Calculated properties

| compound | symmetry | method | result |
|---|---|---|---|
| RbCdCrBr6 | P312 | hybrid DFT (HSE06) | magnitude of the largest Cr magnetic moment within atomic spheres 2.93 μB |
| As2SeS2 | R-3m | r²SCAN+rVV10 | Vzz(As) -0.043 ×10²¹ V/m²; As quadrupolar asymmetry parameter ηQ 0.00; size of the As NMR quadrupolar coupling CQ 0.322 MHz; frequency of the uppermost As NQR line 0.161 MHz; Vzz(Se) 13.2 ×10²¹ V/m²; Se quadrupolar asymmetry parameter ηQ 0.00 |
| EuFe2Si2 | I4/mmm | DFT (r2SCAN) | largest local spin moment inside an integration sphere 6.65 μB |
| monoclinic C₃H₂AgN₃O₂ | P2₁/c, #14 | r²SCAN + spin-orbit coupling | SOC-induced valence-band spin splitting 0.00 meV; valence-band spin-splitting strength αv 0.00 eV Å; conduction-band spin splitting Δc 0.00 meV; SOC-induced spin-splitting parameter α (conduction band) 0.00 eV Å |